{"compound": "Cr3Si-type Mo3Al", "system": "Ge dopant on an Al site, on 1 of 8 sublattice sites", "method": "PBE", "substitutional energy [eV]": 0.2}
{"compound": "scandium indium gallium nitride (Sc2InGaN4)", "space_group": "P2_1/m, monoclinic", "system": "Cd dopant on a Ga site, on 1 of 4 sublattice sites", "method": "SevenNet-0+D3(BJ) (machine-learned potential)", "substitutional energy [eV]": 1.6}